| compound | space group | system | functional | remark | result |
|---|---|---|---|---|---|
| reaction Rh(MeCp)(chd)* → Rh(MeCp)* + chd* on Rh(111) precovered with 10.2 H per nm² | - | 1.57 nm² cell, chd: 1,3-cyclohexadiene | rev-vdW-DF2 | the saddle is mainly another motion than the bond's breaking | length of the breaking Rh-C bond in the transition state 2.19 angstrom; imaginary frequency of the transition state (magnitude, rigid slab) 108 cm⁻¹; Bader charge on the adsorbate in the transition state (net) 0.32 e; ZPE(TS) − ZPE(reactant state) -0.10 eV |
| hydroxylated ($\bar{1}$11) surface of monoclinic ZrO$_2$ with 4.5 bridging OH groups per nm² | - | surface Zr atom (bonded to 6 O, and to Cl of the adsorbate; 1.7 Å below the adsorbate-free surface's top heavy atom; one of 2 alike) beside intact adsorbed Si2Cl6, coverage 0.75 per nm² | PBEsol ΔSCF on r²SCAN+rVV10 geometries | its lab check passed, but had no case like this; partly dissociated, with a bond stretched by over 18%; a bond of the surface opens; less sure for a transition metal in a compound | Zr 3d5/2 chemical shift referenced to the substrate's own Zr 3d5/2 line 0.15 eV |
| AlH$_2$(N(CH$_3$)$_2$)(a) → AlH(N(CH$_3$)$_2$)(a) + H(a) on NiAl (100) with Al termination | - | - | r²SCAN+rVV10//rev-vdW-DF2 | the same calculation in rev-vdW-DF2 missed its lab check | activation energy (E$_a$) relative to the adsorbed reactant state 0.47 eV; apparent activation energy relative to the gas-phase reactant -2.99 eV |
| GaAlSb$_2$ | P$\bar{4}$m2 | Ru substitutional on Al ($\mathrm{Ru_{Al}}$), an ordered alloy | G0W0@r²SCAN + r²SCAN+rVV10 relaxation energies | spin-orbit coupling matters here, and is left out; less sure for a partly filled d or f shell; not converged with the cell's size; not checked against measurements | charge-state transition level (+/0) referenced to the VBM 0.63 eV |
| CuAu-I ordered InGaAs$_2$ | P$\bar{4}$m2 | Fe substitutional on Ga ($\mathrm{Fe_{Ga}}$), an ordered alloy, in its lowest form at each charge | DD-r²SCAN | not checked against measurements | relaxation volume of the defect with charge 0 -1.1 Å³; formation energy sensitivity to equibiaxial tensile strain in the (001) plane for the defect with charge 0, ∂E$_{form}$/∂ε -5 meV/%; slope of the formation energy with tensile strain under uniaxial stress along [100] of the tetragonal cell, charge 0 -2 meV/% |
| borophosphosilicate glass (Si$_{28}$B$_6$P$_4$O$_{75}$, B:P:Si = 3:2:14) | - | reaction Si-O + HBr → Si-Br + H-O of one molecule with one Si-O bond, at one 1.62 Å bond picked as typical, with the attacked Si bonded to 4 O, and the leaving O to 2 Si at an angle of 142° to the bond | r²SCAN+rVV10 | this method missed its lab check on reaction energies; the glass is a bond-switching model; the attacked bond doesn't fully break | reaction free energy (25 °C, 1 bar of each gas) 1.92 eV; reaction free energy (400 °C, 1 bar of each gas) 2.51 eV; reaction free energy (900 °C, 1 bar of each gas) 3.28 eV |
| 8-formula-unit perovskite BaTiO$_3$ cell containing 2 Gd in place of Ba and 1 vacant Ba site | - | lowest arrangement found, stress-free, space group P4mm, pseudocubic axes a ≤ b ≤ c, single domain at 0 K and fixed strain | GGA-PBEsol | the same calculation in r2SCAN+rVV10 missed its lab check; functionals give different forms of the perovskite cell; the cell is polar, so this may be a frozen ferroelectric's response | avg. static dielectric constant κ 45.1; a-axis static dielectric constant 58.9; ε$_b$(0) 58.9; c-axis static κ 17.4 |
| one N atom replacing O in the vicinity of the bixbyite-type In$_2$O$_3$(001)/amorphous Al$_2$O$_3$ interface | - | 7.2 Å into the bixbyite In2O3 from interface 1 | HISS | one site in one model; the defect moves or rebonds away from this site; an unsure charge correction; the same calculation in HSE06 missed its lab check | +5/+4 thermodynamic transition level with respect to the VBM of bixbyite In$_2$O$_3$ 0.97 eV; +4/+2 thermodynamic transition level with respect to the VBM of bixbyite In$_2$O$_3$ 1.95 eV |
| Al(CH$_3$)$_2$* + CuCl* → Al(CH$_3$)$_2$Cl* + Cu* step on the (101) facet of θ-phase CuAl$_2$ with Al/Cu termination | - | - | harmonic transition-state theory on rev-vdW-DF2 | this method missed its lab check on barriers; the saddle is only one stage's, and another may be higher; DFT didn't follow the whole path | common logarithm of the rate constant of the forward reaction in s⁻¹ per site, at 200 °C and unit coverages 12.0; common logarithm of the rate constant of the forward reaction in s⁻¹ per site, at 300 °C and unit coverages 11.9; common logarithm of the rate constant of the forward reaction in s⁻¹ per site, at 400 °C and unit coverages 11.8; log10 of the reverse rate constant in s⁻¹ at 300 °C, per site at unit coverages 10.4 |
| W | Im-3m | randomly placed In atoms on W sites, 3.0 per 100 lattice sites | LDA on PBEsol geometries | - | DOS at E$_F$ 0.44 states/(eV atom) |
| an O vacancy with added NH near the interface of orthorhombic Hf0.5Zr0.5O2(100) on amorphous Al2O3 | - | 0.0 Å into the amorphous Al2O3 from interface 1 | HISS | one site in one model; a lower structure may be missing; not checked against measurements | passivation reaction energy (negative if exothermic) exchanging atoms with N2 molecules and H2 molecules (Fermi level at mid-gap of orthorhombic Hf0.5Zr0.5O2) 0.37 eV; passivation reaction energy (negative if exothermic) from NH3, releasing H2 (Fermi level at mid-gap of orthorhombic Hf0.5Zr0.5O2) 1.60 eV |
| H loss from Si$_2$H$_6$* to give SiH$_3$SiH$_2$* and H* on the Si-terminated (10$\bar{1}$2) facet of NbSi$_2$ already carrying 6.5 Br adatoms per nm² | - | 1.53 nm² cell | RPBE//rev-vdW-DF2 | the saddle has no imaginary mode on a rigid slab; the surface itself rearranges; DFT didn't follow the whole path; it binds differently on the clean surface | transition-state energy relative to that on the clean surface, both referenced to the gas phase 1.47 eV |
| rhombohedral BTO | - | Ru substitutional on Ti ($\mathrm{Ru_{Ti}}$) | HSE06 | a charge may not be stable | most positive thermodynamically stable charge state 4 e |
| alpha-quartz SiO2 | P3221 | Cd on Si's site, charge +1, spin 3/2, about C1 symmetry, nucleus: Si with 4 O at 1.59 to 1.67 Å, 4.01 Å from the atom with the most spin | r²SCAN on HSE06 geometries | a lower, rearranged state exists | net spin within the atom's Voronoi cell -0.007 electrons |
| amorphous InGaZnO4 with 6.9 OH per nm² | - | band of the Si-O stretch of O bonded to Ga and Si (mixed with the Ga-O stretch of O bonded to Ga and Si; one mode per cell) at the reacting site before the step O-H* + O-SiMe2(NMe2)* → (O)2SiMe2* + HNMe2 (earlier: SiMe2(NMe2)2 binds at O-H and loses NMe2 as HNMe2), 1.2 nm² cell | GGA-PBEsol | not checked against measurements; one small patch, and a learned potential made the glass; rough, from few k-points | per-cell infrared absorption intensity summed over x and y in the surface plane 670 km/mol |
| yttrium- and phosphorus-doped TiO$_2$ anatase (1 Y and 1 P in place of titanium in 16 formula units) | - | lowest arrangement found, stress-free, space group Pm, the ideal anatase cell's axes a ≤ b | LDA | not checked against measurements | a-axis lattice constant 3.680 angstrom; unit-cell edge length b 3.814 angstrom; lattice parameter c 9.706 angstrom; cell volume divided by the number of formula units 34.05 Å³; maximum deviation of the cell angles from 90° 0.1 deg |